First-principles data

a-InGaZnO₄ (low density, 5.24 g/cc), Ga atom (bonded to 4 O; 3.92 Å from the defect) at an O vacancy (charge 0; the missing O was bonded to 1 In, 1 Ga and 1 Zn; nearest metals Zn at 1.6 Å, Ga at 1.8 Å, In at 2.5 Å, Zn at 2.6 Å and In at 3.1 Å) / r2SCAN (remark: such values missed their lab check; a learned potential made the glass) / quadrupole coupling C_Q of ⁷¹Ga -11.2 MHz / field-gradient asymmetry η 0.76
c-indium oxide, vacancy-magnesium pair (VIn–MgIn), charge -1, spin 1/2, on the In site with 6 O at a mean 2.18 Å and the In site with 6 O at a mean 2.19 Å, about C1 symmetry / r²SCAN on HSE06 geometries / net spin on all the In atoms -0.01 electrons / net spin on all the Mg atoms 0.00 electrons / net spin on all the O atoms 1.01 electrons
amorphous In-Ga-Zn oxide (In:Ga:Zn = 1:3:6), 42 Zn atoms, defect-free, quenched sample 3 / HSE06 on r²SCAN geometries (remark: such values missed their lab check; a learned potential made the glass) / mean size of the quadrupole coupling C_Q of ⁶⁷Zn (over all) 25.1 MHz / mean size of the quadrupole coupling C_Q of ⁶⁷Zn (over the 36 bonded to 4 O) 22.9 MHz / mean size of the quadrupole coupling C_Q of ⁶⁷Zn (over the 4 bonded to 5 O) 28.7 MHz
c-boron nitride, interstitial carbon atom (Cᵢ) / DD-RSH-CAM (remark: a lower state may be missing; this method missed its lab check) / transition level above valence band (+2/+1) 1.52 eV / transition level below conduction band (+2/+1) 5.03 eV / transition level above valence band (+1/0) 2.94 eV / transition level below conduction band (+1/0) 3.60 eV / transition level above valence band (0/-1) 4.61 eV / transition level below conduction band (0/-1) 1.94 eV
the gas-phase reaction Ru(C6H6)(tmm) → Ru(C6H6) + tmm, tmm: trimethylenemethane / RPBE//PBE0-D3(BJ) (remark: not checked against measurements; a species has a lower, rearranged form) / reaction enthalpy at 298 K 433.0 kJ/mol
transition state of the gas-phase silylation Ru(acac)2(CO)2 + Si2H6 → Ru(SiH3)(acac)(CO)2 + SiH3OC(CH3)(CHC(CH3)(O)), singlet path; acac: acetylacetonate / ωB97X-D3(BJ) / magnitude of the imaginary frequency 49 cm-1 / Ru-Si distance (additional bond between the two reactants) 2.47 Å / Ru-Si Mayer bond order (additional bond between the two reactants) 0.65 / total Hirshfeld charge on the first reactant's atoms 0.06 e
Br-precovered Mo(110) (3.6 × 10¹⁴ Br cm⁻²): H₂* → 2 H*, 1.12 nm² cell / r²SCAN+rVV10//rev-vdW-DF2 (remark: the same calculation in rev-vdW-DF2 missed its lab check on clean surfaces' barriers) / activation barrier from the adsorbed reactant 0.06 eV / reverse activation barrier from the separately adsorbed products 1.20 eV / energy of the transition state relative to the gas-phase reactant -0.38 eV / energy of the transition state less that on the clean surface, both relative to the gas 0.07 eV
amorphous In-Ga-Zn oxide (In:Ga:Zn = 3:1:1), O atom (neighbours Ga at 1.82 Å (which has 4 O), In at 2.07 Å (5 O), In at 2.09 Å (6 O)), defect-free, quenched sample 4, 1 eV broadening, energy scale calibrated to ZnO's measured peak / LAK with a full core hole on r²SCAN geometries (remark: such values missed their lab check; a learned potential made the glass) / onset of the O K-edge absorption (where the cross-section reaches 0.25 Mb) 531.96 eV / centroid of the O K-edge absorption (over 528 to 548 eV) 538.78 eV / peak energy of the O K-edge absorption (1st of 4 peaks) 534.8 eV / peak energy of the O K-edge absorption (2nd of 4 peaks) 537.1 eV / peak energy of the O K-edge absorption (3rd of 4 peaks) 540.4 eV / peak energy of the O K-edge absorption (4th of 4 peaks) 545.2 eV
titanium (space group P6₃/mmc), vacancy-mediated migration of silicon, on Ti's site, paired with a vacancy of Ti / r2SCAN (remark: this method missed its lab check on differences between solutes) / activation energy of diffusion with equilibrium vacancies 3.41 eV / activation energy of diffusion at a fixed vacancy concentration 1.07 eV
hydroxylated α-Al₂O₃(0001) slab carrying 15.3 bridging OH groups per square nanometer of surface, Al atom (in AlClHO; bonded to O and Cl, and to 3 O of the surface) of the adsorbed product of the step O-AlCl2* + H2O → O-AlCl(OH)* + HCl (earlier: AlCl3 monomer binds at O-H and loses Cl as HCl), coverage 0.73 per nm² / r²SCAN ΔSCF on r²SCAN+rVV10 geometries (remark: its lab check passed, but had no case like this; its calibration, in a metal, may not carry over; the product may have lower forms) / core-level Al 2p3/2 binding energy (from the vacuum level of the adsorbate-free surface, calibrated to one measured line) 78.22 eV
cyclo[CH(SiI)CHCHCHCH] ring on Si-terminated MoSi₂(112) (tetragonal phase) / rev-vdW-DF2 / shortest bond from adsorbate I to surface Si 2.94 Å / shortest bond from adsorbate Si to surface Si 2.30 Å / shortest bond from adsorbate Si to surface Mo 2.46 Å / shortest bond from adsorbate C to surface Si 1.99 Å / I-Si bond length within the adsorbate 2.61 Å / Si-C bond length within the adsorbate 1.92 Å
amorphous Si₃N₄ film surface with NH₂ and NH site densities of 4.3 and 4.3 nm⁻², respectively, reaction [C2H3O2]* + Hf(NEtMe)4 → NEtMe* + [C2H3O2]Hf(NEtMe)3 (Hf(NEtMe)4 = tetrakis(ethylmethylamido)hafnium) at a full inhibitor layer of acetic acid (bound by AcOH + NH2* → C2H3O2* + NH3; 4.3 per nm²), less one molecule per cell,, 1.16 nm² cell / rev-vdW-DF2//r²SCAN+rVV10 (remark: not checked against measurements; its edge-sharing tetrahedra may be unusually reactive; one patch of a glass that a learned potential made; the slab has a lower form) / reaction energy (from the separated reactants to the adsorbed products) -1.52 eV / reaction energy (from the separated reactants to the separated products) -0.69 eV
magnesium oxide, copper substituting for magnesium (CuMg), charge -1 / HSE06 / distance from Cu to O (the 6 nearest O) 2.21 Å / stretching force constant between Cu and O (the 6 nearest O) 1.3 eV/Å²
α-quartz silica, nitrogen-nitrogen pair (NO–NO), charge -1, spin 1/2, about C1 symmetry, nucleus: O with 2 Si at 1.60 to 1.63 Å, 2.68 Å from the atom with the most spin / HSE06 (remark: HSE06, which gave the structure, may spread the hole too far) / principal ¹⁷O hyperfine value (smallest in size) -7.93 MHz / principal ¹⁷O hyperfine value (middle in size) -8.10 MHz / principal ¹⁷O hyperfine value (largest in size) -19.3 MHz / core-polarization part of the isotropic ¹⁷O hyperfine coupling 2.74 MHz
Ru(0001) surface carrying 5.3 adsorbed chlorine atoms per nm², with no termination before adsorption, 0.76 nm² cell / r²SCAN+rVV10 / mean Bader charge before the modification (surface Ru bonded to 1 Cl of the added atoms) -0.06 e / mean Bader charge after the modification (surface Ru bonded to 1 Cl of the added atoms) 0.12 e / mean length of the intact back bonds to Ru before the modification (surface Ru bonded to 1 Cl of the added atoms) 2.656 Å / mean length of the intact back bonds to Ru after the modification (surface Ru bonded to 1 Cl of the added atoms) 2.654 Å
Si(SiH₃)(OH)₂-SiH₃ + H2O (aqueous Si–Si cleavage assisted by H2NCH2CH2NH2, Si cluster model), 3 further explicit waters, etchant at 1 mol/L, an alternative to the lowest path found, associative path / ωB97M-V/C-PCM//B3LYP-D4 (remark: this method missed its lab check) / Gibbs energy barrier at 25 °C (largest rise from the reactants or any minimum reached first) 64.5 kJ/mol
the reaction CoCl2* + SiI3* → CoCl* + SiClI3* on Si-terminated CoSi2(111) / RPBE//rev-vdW-DF2 (remark: this method puts whole depositions too far uphill) / reaction energy (each species adsorbed separately) 0.57 eV
reaction Ti(NH3)CpCl2* → Ti(NH2)CpCl2* + H* on N/Ti-terminated TiN(100) / harmonic transition-state theory on rev-vdW-DF2 (remark: this method missed its lab check on barriers) / log10 of the forward rate constant in s⁻¹ (200 °C) 4.4 / log10 of the forward rate constant in s⁻¹ (300 °C) 5.7 / log10 of the forward rate constant in s⁻¹ (400 °C) 6.6 / log10 of the backward rate constant in s⁻¹ (300 °C, per site at unit coverages) 0.8
amorphous In-Ga-Zn oxide (In:Ga:Zn = 1:1:2), Zn atom (bonded to 4 O at 1.89 to 2.03 Å), defect-free, quenched sample 2 / r²SCAN with semicore states (remark: such values missed their lab check; a learned potential made the glass) / quadrupole coupling C_Q of ⁶⁷Zn -23.4 MHz
aqueous reaction SiF₂NH(SiH₂NH)₂ (ring cluster model of silicon nitride) + H₃O⁺ with acid hydrolysis of the Si–N bond at SiF₂-NH, 3 further explicit waters, etchant at 1 mol/L, associative path / ωB97M-V/SMD//B3LYP-D4 (remark: this method missed its lab check; in ωB97M-V/SMD it lies below a neighboring minimum, so is no barrier from that side) / Gibbs energy of the second transition state relative to the separated reactants (H transfer, 25 °C) 46.2 kJ/mol / Gibbs energy of the fourth transition state relative to the separated reactants (H transfer, 25 °C) 25.1 kJ/mol / Gibbs energy of the sixth transition state relative to the separated reactants (2 H transfers, 25 °C) -0.8 kJ/mol
dissociation of Al(N(CH₃)₂)F₂* into Al(N(CH₃)₂)F* and F* on Al-terminated RuAl(100) / optB88-vdW//rev-vdW-DF2 (remark: the same calculation in rev-vdW-DF2 missed its lab check) / activation barrier from the adsorbed reactant 1.07 eV / energy of the transition state relative to the gas-phase reactant -1.97 eV
Gd-substituted polar orthorhombic HfO₂ with Gd on 6.25% of cation sites and 1.56% of the O sites vacant to compensate it, (001) film at +3% biaxial strain, one quasi-random Hf30Gd2O63 cell, single domain, axis 1 the long one and 3 along the polarization as counted from fluorite / PBEsol (remark: not checked against measurements) / elastic constant C44 75 GPa / elastic constant C55 33 GPa / elastic constant C66 80 GPa
gas-phase reaction Al(C2H5)2(CH3) → Al(C2H5)(CH2)(CH3) + CH3 / r²SCAN+rVV10//PBE0-D3(BJ) (remark: not checked against measurements) / reaction enthalpy at 298 K 310.5 kJ/mol
silicon, interstitial iridium atom (Irᵢ), net spin 1 μB at charge 0 and 0 μB at charge -1 / r2SCAN (remark: other motions may carry the capture; the carrier changes its orbital on the way; such barriers missed their lab check, and real ones can be far lower) / Marcus capture barrier (hole capture at charge -1) 0.11 eV
gaseous P4⁻, doublet, anion of: tetraphosphorus / ωB97X-D3(BJ) / zero-point energy 0.164 eV
a-InGaO (In:Ga = 1:1), O atom (bonded to 1 In and 2 Ga; 3.63 Å from the defect) at interstitial H (charge -1; as H on metal; nearest metals In at 1.8 Å, Ga at 2.3 Å, Ga at 2.9 Å, In at 3.0 Å and Ga at 3.2 Å) / HSE06 on r²SCAN geometries (remark: such values missed their lab check; a learned potential made the glass; usually not the lowest form at this charge) / quadrupole coupling C_Q of ¹⁷O 7.08 MHz
copper dialuminide (space group I4/mcm), Ti-C pair (Ti on Al's site and interstitial C), θ phase structure, 96-site supercell, 1.94 Å apart, sharing 1 host neighbour, C beside 3 Al / RPBE on rescaled r²SCAN geometries (remark: not checked against measurements; the interaction reaches far, so further shells and periodic images may matter; may not be converged with the k-mesh) / binding energy (positive if they attract) 0.128 eV
YAG (YAG) (space group Ia3̄d), zirconium substituting for yttrium (ZrY) / HSE06 (remark: this method missed its lab check) / highest stable charge 1 e
H-passivated Si₀.₇₅Ge₀.₂₅(001)-(2×1) strained to the Si lattice constant (−1.0%), reaction GeH4(g) + H* → GeH3* + H2(g) (exchange with a surface group; the molecule's Ge atom gives one of its own H atoms to the leaving group, and takes the surface's) at a surface Si atom, 2.36 nm² cell / RPBE//r²SCAN+rVV10 (remark: not checked against measurements; one random arrangement of the alloy; other bonds change too) / reaction energy (from the separated reactants to the separated products) -0.10 eV / reaction energy (from the separated reactants to the adsorbed products, before desorption) -0.05 eV / desorption energy of the gaseous product -0.05 eV
CH₃CHO(ads) → CH₃CO(ads) + H(ads) on Ni-terminated δ-Ni₂Si(100) (axes b < a < c) / RPBE//rev-vdW-DF2 (remark: not checked against measurements) / reaction energy (each species adsorbed separately) -0.09 eV
SiH3(NMe2) adsorbed on bare AlN(10-10), coverage 1.08 per nm², intact / rev-vdW-DF2//r²SCAN+rVV10 (remark: not checked against measurements; at best metastable, as a reacted form is lower in r2SCAN+rVV10) / adsorption energy (negative if bound) -1.96 eV
carbon (space group Fd3̄m), recoiling C atom, bonded to 4 C, 184-atom cell at 0 K, kicked along [-1 -0.52 -0.09], 43° from pointing at a bonded neighbour, on a line that passes 0.8 Å from the C atom 2.4 Å ahead, one trajectory after a recoil of 39.1 eV / r²SCAN molecular dynamics / potential energy over the perfect crystal's (at 2.25 fs) 6.28 eV / potential energy over the perfect crystal's (at 3.17 fs) 10.37 eV / potential energy over the perfect crystal's (at 5.17 fs) 14.73 eV / potential energy over the perfect crystal's (at 7.45 fs) 19.25 eV / potential energy over the perfect crystal's (at 10.75 fs) 26.04 eV / potential energy over the perfect crystal's (at 15.98 fs) 25.27 eV